First-principles data

At the ωB97M-V (Psi4, def2-TZVPD) level, the compound (H3C)3Si–OH shows an energy of reaction with the CF radical of -2.267 eV.